## AgGaS4Zn2(101) surface (#121)
r²SCAN+rVV10 results
surface energy: 0.71 J/m2

## Li2Sc3Pt3 (P63/mcm), (11-20) surface
DFT-r2SCAN results
surface energy: 1.14 J/m2

## HfTa2N4 (Cmcm), (131) surface
DFT-r2SCAN results
surface energy: 1.82 J/m2

## Ge5Yb3(10-10) surface (#189)
DFT-r2SCAN results
remark: perhaps lowered by a distortion
surface energy: 0.91 J/m2